Compound	System	Functional	Remark	Result
amorphous InGaZnO$_4$ (6.9 OH/nm²)	etch step *In + *OH + HF(g) → *In-F + H2O(g) (HF turning OH into H2O, with its F going to In), 1.16 nm² supercell	rev-vdW-DF2//r2SCAN+rVV10	not checked against measurements; one patch of a glass that a learned potential made; the surface is metastable, as it has a lower form	adsorption energy of the unreacted molecule (negative = exothermic) -0.93 eV; ΔE$_{rxn}$ (separated reactants → separated products) -0.46 eV; energy of the adsorbed product state with respect to the separated reactants -1.07 eV; product desorption energy 0.61 eV
Si(100)-(2×1), with one Cl on each dimer atom	etch step Cl2(g) → Cl (held as an anion, near the surface but with no covalent bond to it) + Cl (on a further Si and a further Si), with the surface's Si-Si parted (the first reaction of Cl2 near the Si-Si back bond of (*Si)SiCl3; once the site has reacted with 2 Cl2; Ge in place of one of the site's Si neighbours), 1.18 nm² cell	rev-vdW-DF2//r2SCAN+rVV10	not checked against measurements; includes the strain of a crowded layer	adsorption energy of the unreacted molecule (negative = exothermic) -0.18 eV; reaction energy relative to the separated reactants 0.45 eV
Si$_{0.5}$Ge$_{0.5}$(100)-(2×1) slab with every dimer atom bonded to a single H	etch step (*Si)2(*SiH)GeH + Cl2(g) → (*Si)2GeHCl + *SiHCl (Cl2 breaking the Ge-Si dimer bond), 1.22 nm² cell, Ge site starting with one 1.54 Å bond to H and 2.40, 2.41 and 2.44 Å bonds to Si	HSE06-D3(BJ)//r2SCAN+rVV10 with a ωB97M-V cluster correction	not checked against measurements; one random arrangement of the alloy	adsorption energy of the unreacted molecule (negative = exothermic) -0.18 eV; reaction energy relative to the separated reactants -3.28 eV
(101) face of low cristobalite (SiO$_2$) bearing 4.9 F atoms per nm²	etch step (*O)2SiF2 + HF(g) → (*O)SiF3 + *OH (HF breaking the Si-O back bond; once the site has reacted with 1 HF), cell area 1.63 nm²	HSE06-D3(BJ)//r2SCAN+rVV10	not checked against measurements	adsorption energy of the pre-reaction complex (negative if exothermic) -0.17 eV; product energy relative to the separated reactants -0.12 eV; ΔE$_{rxn}$ (separated reactants → product, best site found) -0.41 eV
hydroxylated β-Ga2O3(010), with 5.8 terminal OH and 5.8 bridging OH per nm²	reaction O-H* + GaMe3 → O-GaMe2* + CH4 (first ligand exchange), 1.37 nm² cell	RPBE//r2SCAN+rVV10	not checked against measurements	precursor-state adsorption energy before reaction (negative = bound) 0.11 eV; ΔE$_{rxn}$ from the separated reactants to the separated products -0.91 eV; pre-desorption reaction energy, from separated reactants to adsorbed products -0.73 eV; desorption energy of the gaseous product -0.18 eV
β-Si$_3$N$_4$(0001) with 6.0 surface NH$_2$ and 6.0 surface NH species per square nanometre	reaction N-H* + MgCp2 → N-Mg(C5H5)* + CpH (first ligand exchange), 1.50 nm² supercell	ωB97M-V//r2SCAN+rVV10	not checked against measurements	precursor-state adsorption energy before reaction (negative = bound) -0.80 eV; ΔE$_{rxn}$ from the separated reactants to the separated products 0.09 eV; ΔE$_{rxn}$ from the separated reactants to the separated products, at the most favourable site found -0.31 eV; pre-desorption reaction energy, from separated reactants to adsorbed products 0.29 eV
bare anatase TiO2(101)	etch step CHF3(g) → CHF2 (on 1 O and 1 Ti) + F (on 1 Ti) (CHF3 breaking its C-F bond), 1.16 nm² cell	rev-vdW-DF2//r2SCAN+rVV10	not checked against measurements	adsorption energy of the unreacted molecule (negative = exothermic) -0.37 eV; reaction energy relative to the separated reactants -1.11 eV
hydroxylated ZrO$_2$ (monoclinic) (001), 7.5 bridging OH/nm^2	reaction O-H* + ZrCp(NMe2)3 → O-Zr(C5H5)(NMe2)2* + HNMe2 (first ligand exchange), 1.07 nm² supercell	HSE06-D3(BJ)//r2SCAN+rVV10	not checked against measurements	precursor-state adsorption energy before reaction (negative = bound) -1.56 eV; ΔE$_{rxn}$ from the separated reactants to the separated products -1.94 eV; ΔE$_{rxn}$ from the separated reactants to the separated products, at the most favourable site found -2.53 eV; pre-desorption reaction energy, from separated reactants to adsorbed products -1.66 eV